Calculated properties

GGA-PBEsol run on individual copper atom adsorbed on Si(111) whose outermost atoms are each terminated by one fluorine atom (remark: the same calculation in r2SCAN+rVV10 missed its lab check on barriers; the adatom is metastable, as it's lower once it enters or rearranges the surface; an idealized termination) finished: lowest hopping diffusion barrier = 0.017 eV
GGA-PBEsol run on single ruthenium adatom on a pseudomorphic platinum monolayer on ruthenium (0001) (remark: not checked against measurements; the added element's arrangement is assumed) finished: lowest hopping diffusion barrier = 0.154 eV